r2SCAN gives La₆NiAg₂ (space group P2₁/c) an average Bader volume of La of 31.7 Å3, an average Bader volume of Ni of 24.9 Å3 and an average Bader volume of Ag of 35.8 Å3. r2SCAN gives Ir₂Pt (space group P3̄m1) an average Bader volume of Ir of 14.4 Å3 and an average Bader volume of Pt of 14.9 Å3. r2SCAN gives Ba₄AgGa₃ (space group Pmm2) an average Bader volume of Ba of 34.1 Å3, an average Bader volume of Ag of 36.5 Å3 and an average Bader volume of Ga of 36.2 Å3. r2SCAN gives RbCaFe₄As₄ (space group P4/mmm) an average Bader volume of Rb of 26.6 Å3, an average Bader volume of Ca of 14.4 Å3, an average Bader volume of Fe of 13.1 Å3 and an average Bader volume of As of 28.1 Å3. r²SCAN+rVV10 gives Rb₂K₂ZnAs₂ (space group R3̄m) an average Bader volume of Rb of 33.0 Å3, an average Bader volume of K of 26.4 Å3, an average Bader volume of Zn of 27.0 Å3 and an average Bader volume of As of 55.0 Å3. r²SCAN+rVV10 predicts that ScSnTe₃ (space group P2₁/m) has an average Bader volume of Sc of 11.9 Å3, an average Bader volume of Sn of 23.5 Å3 and an average Bader volume of Te of 41.0 Å3. r2SCAN predicts that BaZn₃Ge₂ (space group C2/m) has an average Bader volume of Ba of 27.1 Å3, an average Bader volume of Zn of 16.2 Å3 and an average Bader volume of Ge of 25.0 Å3. r2SCAN gives SrPtZnGa₂ (space group I4̄m2) an average Bader volume of Sr of 18.5 Å3, an average Bader volume of Pt of 26.2 Å3, an average Bader volume of Zn of 17.0 Å3 and an average Bader volume of Ga of 19.1 Å3. r2SCAN gives NiRh₂Zn₃ (space group P3̄m1) an average Bader volume of Ni of 12.1 Å3, an average Bader volume of Rh of 16.2 Å3 and an average Bader volume of Zn of 10.7 Å3. r2SCAN predicts that Ba₃Mg₇Pt₄ (space group C2/m) has an average Bader volume of Ba of 27.2 Å3, an average Bader volume of Mg of 10.5 Å3 and an average Bader volume of Pt of 46.5 Å3. r2SCAN predicts that Sr₃GaSn₃ (space group C2/m) has an average Bader volume of Sr of 22.1 Å3, an average Bader volume of Ga of 26.6 Å3 and an average Bader volume of Sn of 42.9 Å3. r2SCAN predicts that ScHfInGa (space group P4mm) has an average Bader volume of Sc of 13.1 Å3, an average Bader volume of Hf of 17.6 Å3, an average Bader volume of In of 26.6 Å3 and an average Bader volume of Ga of 22.6 Å3. r2SCAN predicts that CeEuNi₂Sn₄ (space group Amm2) has an average Bader volume of Ce of 23.2 Å3, an average Bader volume of Eu of 21.1 Å3, an average Bader volume of Ni of 16.8 Å3 and an average Bader volume of Sn of 27.0 Å3. r²SCAN+rVV10 predicts that Rb₃PaPo₄ (space group Cmmm) has an average Bader volume of Rb of 31.2 Å3, an average Bader volume of Pa of 24.4 Å3 and an average Bader volume of Po of 58.9 Å3. r2SCAN predicts that CaNiAl₃ (space group I4mm) has an average Bader volume of Ca of 13.9 Å3, an average Bader volume of Ni of 28.7 Å3 and an average Bader volume of Al of 16.5 Å3. r2SCAN predicts that Nb₃NiB₇ (space group Cmcm) has an average Bader volume of Nb of 11.8 Å3, an average Bader volume of Ni of 8.8 Å3 and an average Bader volume of B of 8.0 Å3. r2SCAN gives Mg₅ZnIn (space group P4/mmm) an average Bader volume of Mg of 11.7 Å3, an average Bader volume of Zn of 45.6 Å3 and an average Bader volume of In of 50.9 Å3. r2SCAN predicts that Cs₂KCo(CN)₆ (space group P2₁/c) has an average Bader volume of Cs of 40.1 Å3, an average Bader volume of K of 21.0 Å3, an average Bader volume of Co of 7.7 Å3, an average Bader volume of C of 10.6 Å3 and an average Bader volume of N of 24.6 Å3. r2SCAN gives FeNi₂Pt (space group P4/mmm) an average Bader volume of Fe of 9.9 Å3, an average Bader volume of Ni of 10.8 Å3 and an average Bader volume of Pt of 17.5 Å3. r²SCAN+rVV10 gives C₁₇H₂₂N₂O₂ (space group P1) an average Bader volume of C of 9.9 Å3, an average Bader volume of H of 5.7 Å3, an average Bader volume of O of 16.0 Å3 and an average Bader volume of N of 13.2 Å3. r²SCAN+rVV10 gives C₁₆H₁₆N₄O (space group P1̄) an average Bader volume of C of 10.1 Å3, an average Bader volume of H of 5.6 Å3, an average Bader volume of O of 16.7 Å3 and an average Bader volume of N of 13.4 Å3. r2SCAN predicts that Y₂ZrIn₃ (space group P4/mmm) has an average Bader volume of Y of 18.4 Å3, an average Bader volume of Zr of 19.4 Å3 and an average Bader volume of In of 30.5 Å3. r2SCAN predicts that BaSO₃ (barium sulfite) (space group P2₁/m) has an average Bader volume of Ba of 23.9 Å3, an average Bader volume of S of 11.0 Å3 and an average Bader volume of O of 15.6 Å3. r²SCAN+rVV10 gives Cu₂MgSnTe₄ (space group Pmn2₁) an average Bader volume of Cu of 17.1 Å3, an average Bader volume of Mg of 7.7 Å3, an average Bader volume of Sn of 26.2 Å3 and an average Bader volume of Te of 42.0 Å3.